| Formula | System | Functional | Remark | Result |
|---|---|---|---|---|
| rutile (100) TiO2/ZrO2 SL | 5 and 1 cation planes in turn, stress-free, space group P2, the ideal rutile cell's axes | LDA | the same calculation in PBEsol on the r2SCAN+rVV10 structure missed its lab check; the rutile cell can't hold a distortion that may lower it; its symmetry isn't settled | electronic contribution to the permittivity along a 7.03; relative permittivity at optical frequencies for E ∥ b 7.09; high-frequency dielectric constant along c 8.23 |
| a-SiO2 functionalized with OH at 4.1 groups/nm² | surface O atom (bonded to Si, and to Mo of the adsorbate; 0.5 Å below the adsorbate-free surface's top heavy atom; one of 2 alike) beside the adsorbed product of the step O-H* + O-MoOCl3* → (O)2MoOCl2* + HCl (earlier: MoOCl4 binds at O-H and loses Cl as HCl), coverage 0.69 per nm² | HSE06 ΔSCF on r²SCAN+rVV10 geometries | its lab check passed, but had no case like this; one small patch, and a learned potential made the glass; the surface is metastable, as it has a lower form; the product may have lower forms | O 1s core-level binding energy (CLBE, from the surface's pre-adsorption vacuum level, aligned to one measured peak) 537.80 eV; O 1s core-level shift with respect to the substrate line -0.37 eV |
| the reaction Al(CH3)* + H* → Al* + CH4* on Mo(110) | - | harmonic transition-state theory on r²SCAN+rVV10//rev-vdW-DF2 | the same calculation in rev-vdW-DF2 missed its lab check on barriers; only an estimate, as no saddle converged | log10 of the forward rate constant in s⁻¹ at 200 °C, per site at unit coverages -3.0; log10 of the forward rate constant in s⁻¹ at 300 °C, per site at unit coverages -0.5; log10 of the forward rate constant in s⁻¹ at 400 °C, per site at unit coverages 1.2; log10 of the reverse rate coefficient in s⁻¹ per surface site at 300 °C, for unit coverages of the reacting species 5.7 |
| antipolar orthorhombic (Pbca) ZrO2 with Co on 3.12% of the cation sites and compensating vacancies on 1.56% of the O sites | stress-free, one quasi-random Zr31CoO63 cell | r²SCAN+rVV10 | not checked against measurements | energy relative to the polar orthorhombic Pca2_1 phase -10.7 meV per formula unit |
| bimolecular gas-phase exchange TaBr5 + AlCl3 → TaBr4Cl + AlBrCl2 | - | ωB97M-V//ωB97X-D3(BJ) | not checked against measurements | enthalpy of reaction at 298 K -2.9 kJ/mol; Gibbs free energy of reaction at 100 °C and 1 bar -9.3 kJ/mol; Gibbs free energy of reaction at 200 °C and 1 bar -11.1 kJ/mol; Gibbs free energy of reaction at 300 °C and 1 bar -12.9 kJ/mol; Gibbs free energy of reaction at 400 °C and 1 bar -14.8 kJ/mol |
| gas-phase reaction TiCl3(OSiH3) → TiCl2(OSiH3) + Cl | - | a collision-limit estimate on ωB97M-V//PBE0-D3(BJ) | not checked against measurements | log10 of the upper-bound first-order rate constant (s⁻¹) in the high-pressure limit at 200 °C -22.3; log10 of the upper-bound first-order rate constant (s⁻¹) in the high-pressure limit at 300 °C -15.3; log10 of the upper-bound first-order rate constant (s⁻¹) in the high-pressure limit at 400 °C -10.4 |
| cyclo-CH2CH2CH2CH2CH2CH adsorption structure on Ru(10-11) | - | r²SCAN+rVV10//rev-vdW-DF2 | the same calculation in rev-vdW-DF2 missed its lab check | formation energy w.r.t. CH4(g) + H2(g) 3.72 eV |
| the gas-phase dissociation SeO2Br2⁻ → SeO2Br⁻ + Br | - | ωB97M-V//ωB97X-D3(BJ) | not checked against measurements | reaction energy for dissociation at 0 K 0.66 eV |
| F-terminated wurtzite ZnO(10-10) with 11.9 F/nm² | ligand transfer F* + SiCl3(CH3) → Cl* + SiFCl2(CH3), which hands Cl to a top Zn atom (originally bonded to 4 F and 1 O), 1.34 nm² cell | r²SCAN+rVV10 | the surface is metastable, as it has a lower form | ZPE correction to E_a (from the adsorbed state) 0.01 eV; ZPE correction to the transition-state energy (vs. separated reactants) 0.02 eV; ZPVE correction to the adsorption energy before reaction 0.02 eV; zero-point vibrational energy correction to the overall reaction energy, separated reactants to separated products 0.01 eV |
| the reaction RuCl2(CO)3* + H* → RuCl(CO)3* + HCl* on Ru/Si-terminated CsCl-type RuSi(110) | - | harmonic transition-state theory on rev-vdW-DF2 | this method missed its lab check on barriers | log10 of the forward rate constant in s⁻¹ at 200 °C, per site at unit coverages 3.4; log10 of the forward rate constant in s⁻¹ at 300 °C, per site at unit coverages 5.2; log10 of the forward rate constant in s⁻¹ at 400 °C, per site at unit coverages 6.4; log10 of the reverse rate coefficient in s⁻¹ per surface site at 300 °C, for unit coverages of the reacting species 9.6 |
| reaction SiI2N(C(CH3)(NCH3))(CH3)* → SiIN(C(CH3)(NCH3))(CH3)* + I* on Sc/Si-terminated ScSi(010) (axes c < a < b) | - | harmonic transition-state theory on r²SCAN+rVV10//rev-vdW-DF2 | the same calculation in rev-vdW-DF2 missed its lab check on barriers; the program warned about an electronic state; the saddle is mainly another motion than the bond's breaking | base-10 logarithm of the forward reaction rate constant in s⁻¹ at 200 °C 11.5; base-10 logarithm of the forward reaction rate constant in s⁻¹ at 300 °C 11.7; base-10 logarithm of the forward reaction rate constant in s⁻¹ at 400 °C 11.9; log10 of the reverse rate coefficient in s⁻¹ per surface site at 300 °C, for unit coverages of the reacting species -6.1 |
| orthorhombic Pca2₁ ZrO2 | (011) film at -2% biaxial strain | r²SCAN+rVV10 | - | density (ρ) 6.169 g/cc; effective polar optical phonon frequency 319 cm⁻¹ |